HSE06 predicts that CuAgZnBr4 (copper silver zinc bromide) [P1] (P1 ordering, 67% unlike pairs) (remark: doubtful: it includes the strain energy of another functional's geometry) has a ΔE vs. P222 order of 16.23 meV atom⁻¹.